Li2TeF6 (P-31m, #162) / HSE06 / calculated band gap: 5.5 eV
Mg2ZrIr3 (Cmmm, #65), (010) surface plane, 6.7 Å thick film / r2SCAN+SOC / work function: 4.5 eV
Sr3InCrO6 (R-3c, #167), Tl_In center, 1-in-4 replacement / HSE06 (remark: not the ground state) / calculated widest gap near the Fermi level: 2.894 eV / calculated gap between filled and empty levels: 2.894 eV / net spin moment of the cell: 12 μB / largest spin moment on one atom: 2.600 μB
KCuS (P63/mmc, #194), S_Cu[0] center, 24-atom supercell, elemental reference states / LDA (remark: doubtful: it includes the strain energy of another functional's geometry) / defect formation energy: 0.4 eV
ZrBr2 (R-3) / PET-MAD-S 1.6 (machine-learned potential) / energy of formation: -1.6 eV per atom [measured: ZrBr2 (phase not stated): formation enthalpy -96.7 kcal/mol (298 K)]
wurtzite ZnS, B replacing Zn, 1 of 18 replaced / r2SCAN (remark: doubtful) / net spin moment of the cell: 0.250 μB / largest spin moment on one atom: 0.036 μB
HfZr3NbN5 (I4mm, #107), (110) surface plane, 9.0 Å thick film / r2SCAN+D3(BJ) (remark: doubtful: the cells may differ in a second way, such as a distortion that only some of them made, so their differences needn't come from the stated change) / density of states within about 0.2 eV of the Fermi level: 0.251 states/eV per atom
TiNb2Zn6 (P6/mmm), neutral H interstitial, 27-atom cell, from the pure elements / vdW-DF-cx (remark: doubtful: it includes the strain energy of another functional's geometry) / defect formation energy: -0.2 eV